DFT results

## Zn-Al compound Zn3Al [No. 12], ε_biax = -1% in the (010) plane
r2SCAN results
remark: without LO-TO splitting
highest optical phonon frequency at Γ: 300 cm-1